(101) surface of α-cristobalite SiO2 bearing 2.4 trimethylsiloxy and 2.4 OH groups per square nanometer, C atom (in C6H10; bonded to 2 C, and to C of the surface) of reacted 3-hexyne (turned into C7H13 (with CH3 from the slab, on Si)), θ = 0.61 nm⁻² / r²SCAN+rVV10 (remark: one of several forms of this termination; other products may be lower) / shortest bond length C-C: 1.35 Å / longest bond length C-C: 1.51 Å / bond length C-C (to the surface): 1.50 Å / height above the adsorbate-free surface's top heavy atom: 0.4 Å
bare, unpassivated (001) surface of the C54 polymorph of TiSi2, C atom (in C6H7; bonded to 3 C, and to Ti of the surface) of reacted Pt(MeCp)Me3 (split into C3H9Pt (on Si and Ti) and C6H7 (on Ti)), θ = 0.64 nm⁻² / r²SCAN+rVV10 (remark: the thin slab distorts; the surface is metastable, as it has a lower form; other products may be lower) / shortest bond length C-C: 1.42 Å / longest bond length C-C: 1.49 Å / bond length C-Ti (to the surface): 2.51 Å / height above the adsorbate-free surface's top heavy atom: 2.7 Å
bare Mo(110), C atom (bonded to 3 C and Ru; one of 2 alike) of intact adsorbed tricarbonyl(2,3-dimethylbutadiene)ruthenium, coverage 0.89 per nm² / r²SCAN+rVV10 (remark: at best metastable, as a reacted form is lower) / shortest bond length C-C: 1.42 Å / longest bond length C-C: 1.50 Å / bond length C-Ru: 2.22 Å / height above the adsorbate-free surface's top heavy atom: 4.3 Å
Al(111) (clean surface), C atom (bonded to 2 C and O) of intact adsorbed acetylacetone (enol), θ = 0.91 nm⁻² / r²SCAN+rVV10 / shortest bond length C-C: 1.35 Å / longest bond length C-C: 1.49 Å / bond length C-O: 1.36 Å / height above the adsorbate-free surface's top heavy atom: 2.9 Å
Co(0001) (clean surface), C atom (in C10H8Co; bonded to 2 C and Co, and to 2 Co of the surface; one of 2 alike) of reacted CoCp2 (split into C10H8Co (on Co) and 2 × H (on Co)), θ = 1.19 nm⁻² / r²SCAN+rVV10 (remark: other products may be lower) / shortest bond length C-C: 1.45 Å / longest bond length C-C: 1.46 Å / bond length C-Co: 2.13 Å / shortest bond length C-Co (to the surface): 1.95 Å / longest bond length C-Co (to the surface): 2.36 Å / height above the adsorbate-free surface's top heavy atom: 1.9 Å
W(110) (clean surface), C atom (in C8H10O2Ru; bonded to 3 C and Ru; one of 2 alike) of the adsorbed product of the step Ru(dmbd)(CO)3 → Ru(dmbd)(CO)2* + CO* (dmbd = 2,3-dimethylbutadiene), θ = 0.88 nm⁻² / r²SCAN+rVV10 (remark: the product may have lower forms) / shortest bond length C-C: 1.42 Å / longest bond length C-C: 1.50 Å / bond length C-Ru: 2.21 Å / height above the adsorbate-free surface's top heavy atom: 4.1 Å
Cu(111) (clean surface), C atom (bonded to 4 C) of intact adsorbed tBuCOOH, θ = 1.14 nm⁻² / r²SCAN+rVV10 / shortest bond length C-C: 1.51 Å / longest bond length C-C: 1.54 Å / height above the adsorbate-free surface's top heavy atom: 4.1 Å
H/Si0.5Ge0.5(100)-(2×1) with two H per dimer, one on each atom, C atom (in C5H3F6O2; bonded to 2 C and O) of reacted hexafluoroacetylacetone (enol) (turned into C5H3F6O2 (with H from the slab, on Si)), θ = 0.82 nm⁻² / r²SCAN+rVV10 (remark: one random arrangement of the alloy; other products may be lower) / shortest bond length C-C: 1.34 Å / longest bond length C-C: 1.51 Å / bond length C-O: 1.34 Å / height above the adsorbate-free surface's top heavy atom: 3.5 Å
hydroxylated (-111) surface of monoclinic ZrO2 with 4.5 bridging OH groups per nm², C atom (bonded to 2 C and O) of intact adsorbed hexafluoroacetylacetone (enol), θ = 0.75 nm⁻² / r²SCAN+rVV10 (remark: at best metastable, as a reacted form is lower; a bond of the surface opens) / shortest bond length C-C: 1.34 Å / longest bond length C-C: 1.51 Å / bond length C-O: 1.35 Å / height above the adsorbate-free surface's top heavy atom: 1.8 Å
Ru(0001), with a quarter layer of O in hcp hollows (2×2), C atom (in C14H17Ru; bonded to 3 C and Ru; one of 2 alike) of the adsorbed product of the step Ru(EtCp)2 → C14H17Ru* + H* (Ru(EtCp)2 dissociates at a C-H bond of an ethyl's CH3), coverage 0.99 per nm² / r²SCAN+rVV10 (remark: the product may have lower forms) / shortest bond length C-C: 1.43 Å / longest bond length C-C: 1.50 Å / bond length C-Ru: 2.22 Å / height above the adsorbate-free surface's top heavy atom: 3.7 Å
bare RuAl(110), C atom (bonded to 2 C and 2 Co) of intact adsorbed dicobalt hexacarbonyl tert-butylacetylene, coverage 1.00 per nm² / r²SCAN+rVV10 (remark: at best metastable, as a reacted form is lower) / shortest bond length C-C: 1.33 Å / longest bond length C-C: 1.52 Å / shortest bond length C-Co: 1.97 Å / longest bond length C-Co: 2.05 Å / height above the adsorbate-free surface's top heavy atom: 3.9 Å
gaseous pivalic acid (tBuCOOH), C atom (bonded to 4 C), isolated molecule / r²SCAN+rVV10 / shortest bond length C-C: 1.52 Å / longest bond length C-C: 1.54 Å
gaseous tris(methylcyclopentadienyl)yttrium (Y(MeCp)3), C atom (bonded to 3 C and Y; one of 3 alike), isolated, in vacuum / r²SCAN+rVV10 / shortest bond length C-C: 1.41 Å / longest bond length C-C: 1.50 Å / bond length C-Y: 2.69 Å
Si(100)-(2×1), with one OH and one H on each dimer, and every OH on the same side of the row, C atom (in C4F5; bonded to 2 C, and to Si of the surface) of reacted hexafluorobutadiene (split into C4F5 (on Si) and F (on Si)), coverage 0.85 per nm² / r²SCAN+rVV10 (remark: other products may be lower) / shortest bond length C-C: 1.33 Å / longest bond length C-C: 1.45 Å / bond length C-Si (to the surface): 1.89 Å / height above the adsorbate-free surface's top heavy atom: 0.4 Å
Ir(111) surface with a 1/4 ML (2×2) oxygen overlayer in fcc hollow sites, C atom (bonded to 3 C and Ru; one of 2 alike) of intact adsorbed Ru(EtCp)2, θ = 0.98 nm⁻² / r²SCAN+rVV10 (remark: partly dissociated, with a bond stretched by over 18%) / shortest bond length C-C: 1.43 Å / longest bond length C-C: 1.49 Å / bond length C-Ru: 2.21 Å / height above the adsorbate-free surface's top heavy atom: 3.1 Å
hydroxylated monoclinic HfO2(-111) surface (2.3 terminal OH/nm², 2.3 bridging OH/nm²), C atom (bonded to 3 C and Hf; one of 2 alike) of intact adsorbed Hf(MeCp)2Me(OMe), θ = 0.76 nm⁻² / r²SCAN+rVV10 / shortest bond length C-C: 1.41 Å / longest bond length C-C: 1.49 Å / bond length C-Hf: 2.61 Å / height above the adsorbate-free surface's top heavy atom: 2.6 Å
β-Si3N4(0001) termination carrying 6.0 NH2 + 6.0 NH per nm², C atom (in C13H17HfO; bonded to 3 C and Hf; one of 2 alike) of the adsorbed product of the step N-H* + Hf(MeCp)2Me(OMe) → N-Hf(MeCp)2(OMe)* + CH4, θ = 0.67 nm⁻² / r²SCAN+rVV10 (remark: the product may have lower forms) / shortest bond length C-C: 1.41 Å / longest bond length C-C: 1.49 Å / bond length C-Hf: 2.63 Å / height above the adsorbate-free surface's top heavy atom: 3.5 Å